Simulation summary

[PET-OMAD-S (machine-learned potential)] Mg2AgInSe4 (Cm): compression modulus = 45 GPa
[DFT-PBEsol] La8PtAu2 (C2/m): compression modulus = 46 GPa
[SevenNet-l3i5 (machine-learned potential)] Fe13Si2 (C2/m): compression modulus = 169 GPa
[SevenNet-l3i5+D3(BJ) (machine-learned potential)] MgScZrIr (F-43m): compression modulus = 117 GPa
[DFT-PBEsol] CrCo3 (I4/mmm) (remark: doubtful): compression modulus = 234 GPa
[DFT-r2SCAN] K2AsOF5 (I4mm): compression modulus = 23 GPa
[DFT-PBEsol] FrAu3Se2 (C2/m): compression modulus = 12 GPa
[PET-OMat-S (machine-learned potential)] CuCdGaS3 (Cm): compression modulus = 65 GPa
[MACE-MPA-0 (machine-learned potential)] Ti8CoNi3 (C2/m): compression modulus = 145 GPa
[DFT-PBEsol] HfMnAu4 (P4/mmm): compression modulus = 161 GPa
[DFT-HSE06] lanthanum scandate (LaScO3) (R-3): compression modulus = 139 GPa
[DFT-r2SCAN] HfNiRu5Zn (Amm2): compression modulus = 234 GPa
[DFT-PBEsol] Ba5Ca (P-62m): compression modulus = 9 GPa
[DFT-PBEsol] MgLaPd4In2 (R-3m): compression modulus = 98 GPa
[DFT-PBEsol] TaNbPd10Ag4 (Cmmm): compression modulus = 182 GPa
[PET-OMat-S (machine-learned potential)] ZrNiSi (Imm2): compression modulus = 153 GPa
[MACE-MPA-0 (machine-learned potential)] Ta2TiO6 (P42/mnm): compression modulus = 199 GPa
[DFT-PBEsol] BaSrPt2Al3 (Cm): compression modulus = 71 GPa
[DFT-PBEsol] La5Zn4Al (P4/mmm): compression modulus = 52 GPa
[SG4] Sr2ZrTaO6 (Fm-3m): compression modulus = 179 GPa
[PET-MAD-S 1.6 (machine-learned potential)] ordered Sc2Te0.75S0.25 (I4mm): compression modulus = 44 GPa
[PET-OMat-S (machine-learned potential)] Ca2MnN3 (P-1): compression modulus = 99 GPa
[PET-OMat-S (machine-learned potential)] Ca6Pt5Ag (Cmmm): compression modulus = 64 GPa
[MACE-MPA-0 (machine-learned potential)] Cd3ZnO4 (Cmmm): compression modulus = 112 GPa